According to r²SCAN, SiO$_{2}$ (P2$_{1}$2$_{1}$2$_{1}$) (biaxially strained by -1% in the (010) plane) has an effective mass of electrons of 0.53 mₑ. In the lab, SiO2 (amorphous) shows an electron mass of 0.5 m_e (film, tunnelling effective mass, thermally grown thin oxide, Fowler-Nordheim tunnelling).
According to rVV10, C$_{22}$H$_{18}$O$_{2}$ (P$\bar{1}$) (remark: doubtful) has an effective mass of electrons of 7.23 mₑ.
At the rev-vdW-DF2 level, C$_{5}$N$_{4}$ (R3c) (strained +6.75% in shear between [1$\bar{1}$00] and [11$\bar{2}$0]) (remark: doubtful) shows an effective mass of electrons of 2.14 mₑ.
According to LDA, C$_{10}$H$_{4}$Cl$_{2}$N$_{2}$S (P$\bar{1}$) (at 6 gigapascals) (remark: doubtful) has an effective mass of electrons of 1.40 mₑ.
According to optB88-vdW, CsGaTe2 (Ama2) (+0.75% shear strain between [100] and [001]) has an effective mass of electrons of 0.73 mₑ.
At the HSE level, elpasolite Cs$_{2}$AgBiCl$_{6}$ (biaxially strained by -0.75% in the (001) plane) shows an effective mass of electrons of 0.37 mₑ.
At the GGA-PBEsol level, Ga2Se3 (P61) (-0.5% biaxial strain in the (10-10) plane) shows an effective mass of electrons of 0.12 mₑ.
According to GGA-PBEsol, BeP$_{2}$ (P2$_{1}$/c) (at 10 gigapascals) (remark: doubtful) has an effective mass of electrons of 0.40 mₑ.